Simulation summary

When an In atom (neighbours O at 2.12, 2.14, 2.16, 2.19, 2.27 and 2.34 Å; nearest metal Zn at 2.89 Å; 4.63 Å from the defect) at an O vacancy holding one H (charge 0; as H on metal; the missing O was bonded to 1 In, 1 Ga and 1 Zn; nearest metals Zn at 1.7 Å, In at 2.1 Å, Ga at 2.5 Å, Zn at 3.2 Å and Zn at 3.5 Å) in amorphous InGaZnO₄ quenched at 270 K/ps is calculated with HSE06 on r2SCAN geometries (remark: a learned potential made the glass; this form is never the stable one in HSE06), the net s spin on the atom (in its PAW sphere) is 0.002 electrons, the net p spin on the atom (in its PAW sphere) is 0.000 electrons and the net d spin on the atom (in its PAW sphere) is 0.000 electrons.